Zr3Se2Te4 (P-3m1, #164), (0001) biaxial strain, ε = -1.5% | HSE06+D3(BJ) | calculated E_gap: 0.00 eV
Cd2Be3Te5 (I-4m2, #119) | PET-OMat-S (machine-learned potential) | G_Hill: 23.12 GPa | VRH-averaged elastic modulus E: 59.59 GPa | elastic tensor component C11: 81.30 GPa | elastic tensor component C12: 19.10 GPa | elastic tensor component C13: 37.18 GPa | elastic tensor component C33: 74.69 GPa
D03 triiron silicide, -2.4% [001] uniaxial strain | HSE06 | calculated E_gap: 0.00 eV; vs lab value: unstrained Fe3Si (Fm-3m): band gap 0 eV (metallic, no gap)
BaCuSO (Pmmm), +0.75% uniaxial strain along [001] | LDA | calculated E_gap: 0.00 eV
chromium triiodide (Pm-3m, #221) | PBEsol | volumetric mass density: 5.838 g/cm^3 | mean nearest-neighbour distance: 3.517 Å | unit-cell edge length a: 4.974 Å | average of the 12 shortest interatomic distances from the I site: 3.517 Å; vs lab value: CrI3 (hexagonal): density 5.32 g/cm³
C14H14N4O6 (P-1), +2.4% uniaxial strain along [010], other dimensions held | RS-DDH | calculated smallest valence-to-conduction band gap at the same k-point: 5.135 eV
PtRuNi2Al4 (Amm2, #38) | r²SCAN | volumetric mass density: 8.456 g/cm^3 | mean nearest-neighbour distance: 2.530 Å | unit-cell edge length a: 3.023 Å | b-axis lattice constant: 5.763 Å | lattice constant c: 11.76 Å | average of the 8 shortest interatomic distances from the Ru site: 2.544 Å
AlCo3Ag (R3m) | BEEF-vdW | formation energy: 0.11 eV/atom
CuGa2PS2 (I-4m2, #119), uniaxially strained by +4.5% along [001], zero transverse strain | LDA | calculated E_gap: 0.27 eV
Mg2Hg2Zn3S7 (Cm) | evGW@r²SCAN | calculated E_gap: 2.91 eV
In2GaAlN4 (Amm2, #38), -1% [100] uniaxial strain | B3PW91 | calculated smallest valence-to-conduction band gap at the same k-point: 2.173 eV | median energy of optical excitations: 8.156 eV
K2PdO2 (Cmc21) | r²SCAN | volumetric mass density: 4.342 g/cm^3 | mean nearest-neighbour distance: 2.287 Å | unit-cell edge length a: 3.137 Å | b-axis lattice constant: 11.06 Å | lattice constant c: 9.550 Å | average of the 2 shortest interatomic distances from the O site: 2.062 Å; vs lab value: K2PdO2 (Immm): density 4.436 g/cm³ (X-ray density, X-ray diffraction)
YVIr2Sb2 (Pmn21, #31) | r²SCAN | volume: 20.8 A^3/atom
Mo3Al4 (I4/mmm, #139) | PBEsol | volume: 15.1 A^3/atom
Zn4GeTeSe4 (I4/m, #87) | r²SCAN | DOS near EF (about ±0.2 eV): 0.150 states/eV per atom
Mn6FeInO2 (Fm-3m) | BLYP | magnetic moment: 2.22 Bohr magnetons per atom
Rb2CdPbTe4 (I-42m, #121), lattice parameters set to Rb2CdGeTe4 values | HSE06 | calculated smallest valence-to-conduction band gap at the same k-point: 1.181 eV
ZnCoTe2 (P-4m2, #115) | HSE12s | magnetic moment: 0.00 Bohr magnetons per atom
InGa2Al4P7 (Imm2, #44) | r²SCAN | formation energy: -0.62 eV/atom
BaRu2AsP (I4mm, #107) | PBEsol | DOS near EF (about ±0.2 eV): 0.341 states/eV per atom | G_Hill: 50.48 GPa | VRH-averaged elastic modulus E: 128.1 GPa | elastic tensor component C11: 199.5 GPa | elastic tensor component C12: 84.72 GPa | elastic tensor component C13: 58.80 GPa
Co2AgCu2 (R-3m, #166) | EAM (force field) | frequency of the lowest Γ-point optical mode (negative values denote imaginary frequencies): 57.57 cm-1
SrLaAgS2Se (Cmcm, #63) | r²SCAN | formation energy: -1.85 eV/atom
Pb3HgTe4 (P4/mmm, #123) | GFN1-xTB (tight binding) (remark: without LO-TO splitting) | ω_max(Γ): 161 cm-1
Ti3S4Te2 (C2/m, #12), lattice parameters set to Hf3S4Te2 values | EV93 | calculated E_gap: 0.00 eV